Computed values

Crystal & Case & Method & Remark & Result \\
\hline
Zn$_2$SnO$_4$ (P$_{4122}$) with Si/(Si+Zn) = 3.12% (7.7×10²⁰ cm⁻³) & neutral impurity under periodic boundary conditions, site surrounded by 4 O, site-symmetry group 2, cell held at the undoped r2SCAN lattice, without spin-orbit coupling & r²SCAN & not checked against measurements; another form is close in energy, and other methods may prefer it & Fermi level relative to the conduction band minimum in the rigid-band model of the undoped host with the same number of electrons 1.380 eV; density of states at the Fermi energy for a rigid-band model of the pristine host with equal electron density 2.2e+21 per eV per cm³ \\
Si3Ge (P-4m2) with Sb on 1.56% of the Ge sites (1.9×10²⁰ cm⁻³) & ordered alloy, periodic array of neutral dopants, at the undoped r2SCAN lattice, no spin-orbit coupling & LAK on r2SCAN geometries & not checked against measurements & Fermi level relative to the conduction band minimum in the rigid-band model of the undoped host with the same number of electrons 0.202 eV; density of states at the Fermi energy for a rigid-band model of the pristine host with equal electron density 2.4e+21 per eV per cm³ \\
AlAs (F-43m) with Si on 1.56% of the Al sites (3.4×10²⁰ cm⁻³) & periodic array of neutral dopants, at the undoped r2SCAN lattice, no spin-orbit coupling & HSE06 on r2SCAN geometries & not checked against measurements & Fermi level relative to the conduction band minimum in the rigid-band model of the undoped host with the same number of electrons 0.224 eV; density of states at the Fermi energy for a rigid-band model of the pristine host with equal electron density 2.5e+21 per eV per cm³ \\
bulk AlAs (F-43m) in which Si substitutes for 6.25% of the Al (N_Si = 1.4×10²¹ cm⁻³) & neutral dopants arranged periodically, fixed undoped r2SCAN cell, without spin-orbit interaction & r²SCAN & not checked against measurements & Fermi level relative to the conduction band minimum in the rigid-band model of the undoped host with the same number of electrons 0.485 eV; density of states at the Fermi energy for a rigid-band model of the pristine host with equal electron density 5.2e+21 per eV per cm³ \\
heavily sulfur-doped 3C-SiC (F-43m, doping concentration 1.5×10²¹ cm⁻³, 3.12% C-site substitution) & neutral dopants arranged periodically, fixed undoped r2SCAN cell, without spin-orbit interaction & TASK on r2SCAN geometries & not checked against measurements; the Fermi level is uncertain & E$_F$ relative to the CB edge 0.860 eV \\
hexagonal 2H-MoTe$_2$ (P63/mmc) with Te sites 1.56% occupied by Br (4.1×10²⁰ dopants/cm³) & bulk layered host, neutral dopants in periodic supercell geometry, lattice held at undoped r2SCAN+rVV10 values, site sym. 3m, w/o SOC & LAK on r2SCAN+rVV10 geometries & not checked against measurements; another form is close in energy, and other methods may prefer it; the sampled k-points may miss some valleys & Fermi energy measured from the bottom of the conduction band in the dopant-free host with as many added electrons and a uniform neutralizing background 0.106 eV \\
rutile GeO$_2$ (P42/mnm) with a 2.08% H fraction on the O sublattice (1.5×10²¹ cm⁻³) & neutral dopants arranged periodically, fixed undoped r2SCAN cell, without spin-orbit interaction & LAK on r2SCAN geometries & not checked against measurements & Fermi level relative to the conduction band minimum in the rigid-band model of the undoped host with the same number of electrons 1.263 eV; density of states at the Fermi energy for a rigid-band model of the pristine host with equal electron density 2.3e+21 per eV per cm³ \\
wurtzite CdS (P63mc) with Br on 1.39% of the S sites (2.8×10²⁰ cm⁻³) & periodic array of neutral dopants, at the undoped r2SCAN+rVV10 lattice, no spin-orbit coupling & TASK on r2SCAN geometries & not checked against measurements & Fermi level relative to the conduction band minimum in the rigid-band model of the undoped host with the same number of electrons 0.571 eV; density of states at the Fermi energy for a rigid-band model of the pristine host with equal electron density 8.9e+20 per eV per cm³ \\
In-site-doped InSb (F-43m) with 4.5×10²⁰ Si atoms per cm³ (3.12% of that sublattice) & regular array of uncharged dopant atoms, r2SCAN+rVV10-optimized cell of the undoped host, spin-orbit effects omitted & r²SCAN & not checked against measurements & Fermi level relative to the conduction band minimum in the rigid-band model of the undoped host with the same number of electrons 0.942 eV; density of states at the Fermi energy for a rigid-band model of the pristine host with equal electron density 2.6e+21 per eV per cm³ \\
Zn$_2$SnO$_4$ (P$_{4122}$) with F/(F+O) = 1.56% (7.7×10²⁰ cm⁻³) & periodic dopant array (neutral), site among 3 Zn and 1 Sn, lattice not relaxed for doping (undoped r2SCAN), site symmetry 1, without SOC & r²SCAN & not checked against measurements; another form is close in energy, and other methods may prefer it & E$_F$ relative to the CB edge 0.958 eV \\
substitutionally F-doped MgZnO$_2$ (Pmc21), F_O on 1.56% of the O sites, 6.6×10²⁰ cm⁻³ & ordered alloy, periodic array of neutral dopants, site beside 2 Mg and 2 Zn, at the undoped r2SCAN lattice, site symmetry m, no spin-orbit coupling & TASK on r2SCAN geometries & not checked against measurements; another form is close in energy, and other methods may prefer it & E$_F$ relative to the CB edge 0.674 eV \\
P-4m2 phase of Si$_3$Ge with tellurium substituted for 0.521% of its silicon atoms (1.9×10²⁰ dopants per cm³) & ordered alloy, neutral dopants (periodic supercell), site neighbored by 2 Si and 2 Ge, pristine r2SCAN lattice, site symmetry mm2, spin-orbit coupling excluded & LAK on r2SCAN geometries & not checked against measurements; another form is close in energy, and other methods may prefer it; the sampled k-points may miss some valleys & Fermi energy measured from the bottom of the conduction band in the dopant-free host with as many added electrons and a uniform neutralizing background 0.200 eV \\
InGaZnO$_4$ (space group R3m) doped with 1.4×10²¹ cm⁻³ P on 11.1% of the Zn sites & ordered uncharged dopants of point symmetry m, crystal with separate gallium and zinc layers, r2SCAN-optimized lattice of the undoped material, spin-orbit effects ignored & LAK on r2SCAN geometries & not checked against measurements; the host is distorted throughout the cell; another form is close in energy, and other methods may prefer it & Fermi level relative to the conduction band minimum in the rigid-band model of the undoped host with the same number of electrons 1.309 eV; density of states at the Fermi energy for a rigid-band model of the pristine host with equal electron density 2.1e+21 per eV per cm³ \\
B-site-doped BAs (F-43m) with 5.7×10²⁰ Si atoms per cm³ (1.56% of that sublattice) & neutral dopants arranged periodically, fixed undoped r2SCAN cell, without spin-orbit interaction & LAK on r2SCAN geometries & not checked against measurements & E$_F$ relative to the CB edge 0.185 eV \\
Sb-site-doped GaSb (F-43m) with 2.7×10²⁰ S atoms per cm³ (1.56% of that sublattice) & regular array of uncharged dopant atoms, r2SCAN+rVV10-optimized cell of the undoped host, spin-orbit effects omitted & r²SCAN & not checked against measurements; the sampled k-points may miss some valleys & Fermi energy measured from the bottom of the conduction band in the dopant-free host with as many added electrons and a uniform neutralizing background 0.422 eV \\
InN (P63mc) with O on 2.78% of the N sites (8.9×10²⁰ cm⁻³) & periodic array of neutral dopants, at the undoped r2SCAN lattice, no spin-orbit coupling & TASK on r2SCAN geometries & not checked against measurements & E$_F$ relative to the CB edge 1.529 eV \\
bulk BAs (F-43m) in which Si substitutes for 6.25% of the B (N_Si = 2.3×10²¹ cm⁻³) & neutral dopants arranged periodically, fixed undoped r2SCAN cell, without spin-orbit interaction & r²SCAN & not checked against measurements & Fermi level relative to the conduction band minimum in the rigid-band model of the undoped host with the same number of electrons 0.440 eV; density of states at the Fermi energy for a rigid-band model of the pristine host with equal electron density 9.4e+21 per eV per cm³ \\
InN:Ge (P63mc, [Ge] = 2.0×10²¹ cm⁻³, 6.25% of In sites) & neutral dopants arranged periodically, fixed undoped r2SCAN cell, without spin-orbit interaction & r²SCAN & not checked against measurements & Fermi energy measured from the bottom of the conduction band in the dopant-free host with as many added electrons and a uniform neutralizing background 2.067 eV \\
α-Ga2O3 (R-3c) with Zr on 3.12% of the Ga sites (1.3×10²¹ cm⁻³) & periodic array of neutral dopants, at the undoped r2SCAN lattice, no spin-orbit coupling & HSE06 on r2SCAN geometries & not checked against measurements & Fermi level relative to the conduction band minimum in the rigid-band model of the undoped host with the same number of electrons 1.294 eV; density of states at the Fermi energy for a rigid-band model of the pristine host with equal electron density 1.9e+21 per eV per cm³ \\
P4̅m2 InAlP$_2$ with Se at 1.4×10²¹ cm⁻³ on 6.25% of P sites & ordered alloy, periodically repeated neutral dopants, lattice constants fixed at the undoped r2SCAN values, no SOC & TASK on r2SCAN geometries & not checked against measurements; the sampled k-points may miss some valleys & E$_F$ relative to the CB edge 0.292 eV \\
InN (P63mc) with Si on 6.25% of the In sites (2.0×10²¹ cm⁻³) & periodic array of neutral dopants, at the undoped r2SCAN lattice, no spin-orbit coupling & TASK on r2SCAN geometries & not checked against measurements & Fermi level relative to the conduction band minimum in the rigid-band model of the undoped host with the same number of electrons 2.061 eV; density of states at the Fermi energy for a rigid-band model of the pristine host with equal electron density 2.7e+21 per eV per cm³ \\
Cl-doped MgZnO$_2$ (Pmc2₁), 3.12% Cl_O, 1.3×10²¹ cm⁻³ & ordered alloy, periodic array of neutral dopants, site beside 2 Mg and 2 Zn, at the undoped r2SCAN lattice, site symmetry m, no spin-orbit coupling & LAK on r2SCAN geometries & not checked against measurements; another form is close in energy, and other methods may prefer it & Fermi energy measured from the bottom of the conduction band in the dopant-free host with as many added electrons and a uniform neutralizing background 1.086 eV \\
cubic SrTiO$_3$ (Pm-3m) doped with Ta on 12.5% of the Ti sites (2.1×10²¹ cm⁻³) & neutral dopants arranged periodically, fixed undoped r2SCAN cell, without spin-orbit interaction & TASK on r2SCAN geometries & not checked against measurements; forms that distort the whole host were lower & E$_F$ relative to the CB edge 0.221 eV \\
As-site-doped AlAs (F-43m) with 6.8×10²⁰ Te atoms per cm³ (3.12% of that sublattice) & neutral dopants arranged periodically, fixed undoped r2SCAN cell, without spin-orbit interaction & LAK on r2SCAN geometries & not checked against measurements & E$_F$ relative to the CB edge 0.285 eV \\